First-principles data

Crystal; System; Method; Remark; Result
amorphous Si3N4 with surface densities of 4.3 NH2 and 4.3 NH per nm²; "reaction N-H* + HfCp(NMe2)3 → N-Hf(C5H5)(NMe2)2* + HNMe2 (HfCp(NMe2)3 = (cyclopentadienyl)tris(dimethylamido)hafnium) at a full inhibitor layer of butyltrihydroxysilane (bound by Si(nBu)(OH)3 + NH2* → SiC4H11O3* + NH3; 3.4 per nm²), less one molecule per cell,, simulation cell cross-section 1.16 nm²"; ωB97M-V//r²SCAN+rVV10; "not checked against measurements; its edge-sharing tetrahedra may be unusually reactive; one patch of a glass that a learned potential made; the reference layer relaxed to a lower form; the slab has a lower form"; "reaction energy to the adsorbed products, relative to the separated reactants 0.74 eV; overall energy change of reaction from isolated reactants to isolated products 0.54 eV"
Ta(110) at a terrace loading of 3.3 Cl/nm²; etch step *TaCl + *Cl → TaCl2(g) (the Ta is an adatom, and takes Cl from the terrace), 1.23 nm^2 surface supercell; RPBE//r²SCAN+rVV10; "not checked against measurements; the open-shell product is less sure"; "ΔE_rxn (to separated products) 4.12 eV; E_des of the gaseous product 4.41 eV"
bare Cu(111) slab; "reaction [C4H9O3P]H* + HfCp(NMe2)3 → [C4H9O3P]Hf(C5H5)(NMe2)2* + HNMe2 (HfCp(NMe2)3 = (cyclopentadienyl)tris(dimethylamido)hafnium) at a full inhibitor layer of butylphosphonic acid (bound by BuPO3H2 → PC4H10O3* + ½ H2; 5.4 per nm²), less one molecule per cell,, simulation cell cross-section 1.48 nm²"; optB88-vdW//r²SCAN+rVV10; "not checked against measurements; the reference layer relaxed to a lower form; the separated products may be too high"; overall energy change of reaction from isolated reactants to isolated products 0.88 eV
otherwise H-covered Ge(001)-2×1, strained by −3.0% in its plane; "reaction Cl* + H* → HCl(g) (recombinative desorption; both atoms leave one Ge atom) with both atoms from the first of two neighbouring top atoms that aren't dimerised (GeH-Cl and GeH-H), 2.41 nm² cell"; ωB97M-V//r²SCAN+rVV10 with a CCSD(T) cluster correction; not checked against measurements; "reaction energy with products at infinite separation 1.55 eV; reaction energy with products still adsorbed 1.35 eV; product desorption energy 0.19 eV"
methylated a-SiO2 representing SiOCH, with surface densities of 2.8 nm⁻² for Si-CH3 and 1.4 nm⁻² for OH; reaction O-H* + SiH3Me → O-SiH2Me* + H2 (SiH3Me = methylsilane), simulation cell cross-section 1.45 nm²; rev-vdW-DF2//r²SCAN+rVV10; "not checked against measurements; one patch of a glass that a learned potential made; the slab may have a lower form"; "reaction energy to the adsorbed products, relative to the separated reactants -1.17 eV; overall energy change of reaction from isolated reactants to isolated products -1.11 eV; by-product desorption energy 0.05 eV"
CH3C(CH)O* dissociation to CH3CCH* + O* at the (110) surface of molybdenum; -; r²SCAN+rVV10//rev-vdW-DF2; not checked against measurements; reaction energy relative to isolated adsorbed species, without coadsorbate interactions -2.43 eV
otherwise clean GaAs(001)-c(4×4)α; "reaction C2H5* → H* + C2H4(g) (β-hydride elimination; the group's β H atom goes to a surface Ga atom that is two bonds from its site) at the two atoms of one dimer (Ga-C2H5 and bare As), the dimer is the middle one of its block, 1.28 nm² cell"; rev-vdW-DF2//r²SCAN+rVV10; not checked against measurements; "reaction energy with products at infinite separation 1.73 eV; reaction energy with products still adsorbed 1.24 eV; product desorption energy 0.49 eV"
AlHI2* → AlHI* + I* on the Al-terminated Al3Ta(110) surface; -; RPBE//rev-vdW-DF2; this method puts whole depositions too far uphill; reaction energy relative to isolated adsorbed species, without coadsorbate interactions 0.40 eV
the reaction SiFI* → SiI* + F* on Si-terminated ZrSi2(021) (axes c < a < b); -; RPBE//rev-vdW-DF2; not checked against measurements; reaction energy relative to isolated adsorbed species, without coadsorbate interactions -0.38 eV
the reaction SiHCH3* → SiCH3* + H* on Co/Si-terminated CoSi2(110); -; rev-vdW-DF2; not checked against measurements; reaction energy relative to isolated adsorbed species, without coadsorbate interactions -0.33 eV
the reaction CCHCH(O)CC* → CCCHO* + CHC* on Ru(10-15); -; optB88-vdW//rev-vdW-DF2; not checked against measurements; reaction energy relative to isolated adsorbed species, without coadsorbate interactions -0.69 eV
bare (010) surface plane of NiSi (Pnma indexing, shortest cell edge along b); "reaction [C6H5N]H* + HfCl4 → [C6H5N]HfCl3* + HCl at a full inhibitor layer of aniline (bound by aniline → C6H6N* + H*; 2.7 per nm²), simulation cell cross-section 1.13 nm²"; rev-vdW-DF2//r²SCAN+rVV10; "not checked against measurements; other bonds change too; the slab has a lower form"; overall energy change of reaction from isolated reactants to isolated products 0.11 eV